Simulation summary

Within r²SCAN+rVV10, Si substituting for C (next to 3 Nb and 3 V) in TaNb4VC3 (space group P3m1) (1 in 12) is found to have a density of states within about 0.4 eV of the Fermi level of 0.466 states/eV per atom. Within AM05, V_Al (q = 0) (site 3 of 4) in InGa2Al5N8 (space group Pmm2) (32-atom cell) (remark: doubtful) is found to have a net spin moment of the cell of 0.440 μB and a largest spin moment on one atom of 0.047 μB. V_Sb (q = 0) (4-fold site) in Ca3Ni2Zn2Sb4 (space group P-3m1) (33-atom cell, from the pure elements) was studied in PET-OMat-S (machine-learned potential), where its formation energy equals 1.41 eV. W2Mo2GeSi7 (space group P4mm) was studied in optPBE-vdW, where its density of states within about 0.4 eV of the Fermi level equals 0.143 states/eV per atom. Within BEEF-vdW, the (100) surface of Ba2HfS2Se2 (space group I4/mmm) (12.3 Å film) is found to have an ionization energy of 4.65 eV. the (11-20) CrSi2-type TaGe2 surface (4.1 Å film) was studied in HSE06 (remark: doubtful), where its density of states within about 0.2 eV of the Fermi level equals 0.381 states/eV per atom. CaP3 (space group C2/m) was studied in PBEsol, where its formation energy equals -0.69 eV per atom. HfZr2CoNi2Al3 (space group Amm2) was studied in r2SCAN, where its formation energy equals -0.61 eV per atom. Within HSE06, CeScSb (space group I4/mmm) (remark: doubtful: it includes the strain energy of another functional's geometry) is found to have a formation energy of -0.98 eV per atom. Cd_Si in Ba3SiO5 (space group I4/mcm) (1 in 4) was studied in PBEsol, where its substitution energy equals 10.10 eV. Within r2SCAN, Zr3TiSi4O16 (space group C2) is found to have a density of 4.959 g/cm³, a mean distance to the nearest neighbour of 1.726 Å, a lattice constant a of 6.646 Å, a lattice constant b of 10.46 Å, a lattice constant c of 6.646 Å and a β of the conventional cell of 90.01 °. A (100) film of Sc2Ni6Si (about 8 Å thick (on the ordered crystal's own axes), with Pt for the outermost Ni) was studied in HSEsol, where its density of states within about 0.2 eV of the Fermi level equals 0.393 states/eV per atom. Within r²SCAN+rVV10, TaMnCo2 (space group Fm-3m) is found to have a magnetic moment of 1.50 μB per atom. Within optB88-vdW, Ca_La in NaLaFeWO6 (space group P21) (1 in 4) is found to have a density of states within about 0.4 eV of the Fermi level of 0.269 states/eV per atom, a spin polarisation near the Fermi level of -99.74 %, a net spin moment of the cell of 17 μB and a largest spin moment on one atom of 3.726 μB. Mn4Fe2PtNi3 (space group P4mm) was studied in WC, where its magnetic moment equals 1.41 μB per atom. Within PBEsol, H_i (q = 0) in Ti6BP2 (space group P-62m) (27-atom cell) is found to have a density of states within about 0.4 eV of the Fermi level of 0.491 states/eV per atom.